{"formula": "Mg2BeHgZn2TeS5", "sg": "P1", "xc": "PET-OMAD-S (machine-learned potential)", "formation energy [eV/atom]": -0.9}
{"formula": "InTi2", "sg": "P63/mmc", "xc": "MACE-MPA-0 (machine-learned potential)", "formation energy [eV/atom]": -0.1}